Calculated properties

* YSc4N5 [I4/m], (110) in-plane biaxial strain of +2%: PBEsol E_strain 12.45 meV per atom, mean biaxial stress (tension positive) 8.130 GPa
* ordered Ga0.5Al0.5As [P-4m2], (001) in-plane biaxial strain of -4.5%: GFN1-xTB (tight binding) E_strain 26.65 meV per atom, mean biaxial stress (tension positive) -4.470 GPa
* Sb2S3, sheet, +0.8% uniaxial strain along a shortest lattice vector: PET-OMAD-S (machine-learned potential) E_strain 0.291 meV per atom, σ2D (uniaxial, tensile positive) 0.423 N/m
* W [Im-3m], -4.5% biaxial strain in the (001) plane, other dimensions held: PET-OMat-S (machine-learned potential) E_strain 159.1 meV per atom, mean biaxial stress (tension positive) -39.15 GPa
* rock-salt ScN [Fm-3m], +1.2% biaxial strain in the (001) plane: PET-OMat-S+D3(BJ) (machine-learned potential) E_strain 4.462 meV per atom, mean biaxial stress (tension positive) 5.157 GPa
* Pb2HfNbO6 [P4/mmm], (001) in-plane biaxial strain of +0.75%: PBEsol (remark: doubtful) E_strain 1.712 meV per atom
* AgAl [Pm], (001) in-plane biaxial strain of +3%: PET-OMAD-S (machine-learned potential) E_strain 10.46 meV per atom, mean biaxial stress (tension positive) 3.197 GPa
* Pt2SSe3 [Cm], +1.6% biaxial strain in the (100) plane, other dimensions held: PBE+D3(BJ) E_strain 7.217 meV per atom, mean biaxial stress (tension positive) 3.904 GPa
* high-temperature clinoenstatite (MgSiO3) [C2/c], +1% biaxial strain in the (010) plane: PET-OMat-S (machine-learned potential) E_strain 1.422 meV per atom, mean biaxial stress (tension positive) 2.200 GPa
* BiInSe3, sheet, both in-plane lattice constants changed by -1.6%: PBE E_strain 4.186 meV per atom, average in-plane stress (tensile positive) -1.487 N/m
* Hg6S2SeTe3 [Cm], +2% biaxial strain in the (001) plane: LDA E_strain 4.211 meV per atom, mean biaxial stress (tension positive) 1.140 GPa
* ordered Cd0.5Zn0.5O [P3m1], (0001) in-plane biaxial strain of +0.75%: LDA E_strain 0.633 meV per atom, mean biaxial stress (tension positive) 1.117 GPa
* wurtzite LiF, (0001) in-plane biaxial strain of +2%: WC E_strain 1.540 meV per atom, mean biaxial stress (tension positive) 1.063 GPa
* tetragonal rutile VO2, -2% strain applied along the [001] axis: LDA (remark: doubtful) E_strain 3.675 meV per atom, uniaxial normal stress (compression negative) -2.798 GPa
* NaMnAsO4 [Pnma], strained +1.2% in shear between [010] and [100]: PET-OMat-S (machine-learned potential) (remark: not the ground state) E_strain 0.228 meV per atom, σ_shear 0.452 GPa
* GaAl2As3 [I-4m2], (001) plane strained biaxially by +2%, remaining dimensions unchanged: MACE-MPA-0 (machine-learned potential) E_strain 9.284 meV per atom, mean biaxial stress (tension positive) 2.988 GPa
* RuRh2CoAl4 [P4mm], (001) in-plane biaxial strain of -2.25%: MACE-MPA-0 (machine-learned potential) E_strain 15.81 meV per atom, mean biaxial stress (tension positive) -8.619 GPa
* SnO, sheet, +1.5% uniaxial strain along the shortest lattice vector: PET-OMat-S (machine-learned potential) E_strain -0.026 meV per atom, σ2D (uniaxial, tensile positive) 0.013 N/m
* GaTe, sheet, +1% biaxial strain in its plane: SevenNet-0+D3(BJ) (machine-learned potential) E_strain 1.508 meV per atom, average in-plane stress (tensile positive) 0.652 N/m
* CoNi4Si10 [R-3m], -1.5% strain applied along the [0001] axis: SevenNet-0 (machine-learned potential) E_strain 0.904 meV per atom, uniaxial normal stress (compression negative) -1.458 GPa
* BePbAs2 [R3m], -3.6% strain applied along the [11-20] axis: PET-OMAD-S (machine-learned potential) E_strain 7.778 meV per atom, uniaxial normal stress (compression negative) -2.993 GPa
* Sr3V2O8 [R-3m], -1.2% uniaxial strain along [0001]: PBEsol E_strain 1.056 meV per atom, uniaxial normal stress (compression negative) -1.987 GPa
* WMoO6 [P4mm], -1.5% biaxial strain in the (001) plane: PET-MAD-S 1.6 (machine-learned potential) E_strain 7.033 meV per atom, mean biaxial stress (tension positive) -5.256 GPa
* ordered FeS0.5Se0.5, sheet, +3% uniaxial strain along the shortest lattice vector: PBE E_strain 5.968 meV per atom, σ2D (uniaxial, tensile positive) 1.929 N/m
* In3B3P5As [P3m1], -2% uniaxial strain along [0001]: MACE-MPA-0 (machine-learned potential) E_strain 3.295 meV per atom, uniaxial normal stress (compression negative) -2.846 GPa
* Ag2PbSnTe4 [I-4], +1.6% biaxial strain in the (001) plane, other dimensions held: PBEsol E_strain 4.272 meV per atom, mean biaxial stress (tension positive) 1.171 GPa
* ZrS3 [P21/m], (001) plane strained biaxially by +2%, remaining dimensions unchanged: MACE-MPA-0+D3(BJ) (machine-learned potential) E_strain 7.353 meV per atom, mean biaxial stress (tension positive) 2.706 GPa
* ordered W0.75Mo0.25S0.5Se1.5 [P3m1], -2.4% strain applied along the [11-20] axis: PET-OMat-S+D3(BJ) (machine-learned potential) E_strain 6.834 meV per atom, uniaxial normal stress (compression negative) -4.842 GPa
* ordered AlP0.2As0.6Sb0.2 [Imm2], (001) plane strained biaxially by +2.4%, remaining dimensions unchanged: GFN1-xTB (tight binding) E_strain 11.10 meV per atom, mean biaxial stress (tension positive) 3.091 GPa
* ordered Ge1.5Sn1.5N4 [P-6], (0001) plane strained biaxially by +2.4%, remaining dimensions unchanged: PBE E_strain 13.27 meV per atom, mean biaxial stress (tension positive) 6.213 GPa
* Hg2STe [P3m1], +1% biaxial strain in the (0001) plane: PET-MAD-S 1.6 (machine-learned potential) E_strain 1.341 meV per atom, mean biaxial stress (tension positive) 0.686 GPa
* InB2N3 [Cmc21], (100) in-plane biaxial strain of +0.75%: PET-OMAD-S (machine-learned potential) E_strain 1.994 meV per atom, mean biaxial stress (tension positive) 5.065 GPa